First-principles data

- MnW3V4 [P4/mmm], neutral antisite vanadium on the Mn sublattice, 32-atom cell: GGA-PBEsol density of states within about 0.4 eV of the Fermi energy 0.777 states/eV per atom
- CaPtSiGe2 [I4mm], La substituting for Ca, 10% La: rev-vdW-DF2 density of states within about 0.4 eV of the Fermi energy 0.341 states/eV per atom
- TlNi2Se2 [I4/mmm], neutral antisite Se on the Ni sublattice (Se_{Ni}), 25-atom cell: r²SCAN density of states within about 0.4 eV of the Fermi energy 0.714 states/eV per atom
- ZnCo2Y2 [P4/mbm]: GGA-PBEsol density of states within about 0.4 eV of the Fermi energy 0.942 states/eV per atom
- AuHf4C2S [P-6m2], neutral S-site vacancy (V_{S}), 32-atom cell: r²SCAN density of states within about 0.4 eV of the Fermi energy 0.438 states/eV per atom
- C11b PdTi2, Sc at the Ti position (Sc_{Ti}), 1 in 18: SCAN+rVV10 density of states within about 0.4 eV of the Fermi energy 0.703 states/eV per atom
- Pb2Sn3HgTe6 [P-1]: GGA-PBEsol density of states within about 0.4 eV of the Fermi energy 0.320 states/eV per atom
- Mn16SiGe [C2/m]: vdW-DF2 density of states within about 0.4 eV of the Fermi energy 1.439 states/eV per atom, mixing energy relative to Mn8Si and Mn8Ge in the I4/mmm structure 1.689 meV/atom
- RhY2Si3 [P6_3/mmc]: r²SCAN density of states within about 0.4 eV of the Fermi energy 0.294 states/eV per atom
- Ni4Ba4SiGe7 [Cm]: HSE density of states within about 0.4 eV of the Fermi energy 0.448 states/eV per atom, mixing energy relative to BaNiGe2 and BaNiSi2 in the Cmcm structure 6.704 meV/atom
- SnCa4P [P4/mmm], neutral P-site vacancy (V_{P}), 24-atom cell: r²SCAN density of states within about 0.4 eV of the Fermi energy 0.419 states/eV per atom
- NpOSe [P4/nmm]: SCAN+rVV10 (remark: doubtful) density of states within about 0.4 eV of the Fermi energy 1.791 states/eV per atom, degree of spin polarisation around EF 99.65 %
- AuCuAg12 [Cmmm]: GGA-PBEsol density of states within about 0.4 eV of the Fermi energy 0.264 states/eV per atom, mixing energy relative to Ag6Cu and Ag6Au in the I4/mmm structure -1.001 meV/atom
- Fe7Rh [Im-3m], neutral Fe vacancy (next to 8 Fe), 32-atom cell: GGA-PBEsol density of states within about 0.4 eV of the Fermi energy 0.939 states/eV per atom, degree of spin polarisation around EF 10.39 %, net magnetic moment of the simulation cell (spin only) 69.42 μB, largest on-site spin moment 2.644 μB
- Ir3Ta2Mg2 [R-3m], Pt at the Ir position (Pt_{Ir}) (11-fold site), 1 in 12: HSE density of states within about 0.4 eV of the Fermi energy 0.249 states/eV per atom
- D019 WIr3 [P63/mmc], Ta substituting for W, 25% Ta: r²SCAN density of states within about 0.4 eV of the Fermi energy 0.499 states/eV per atom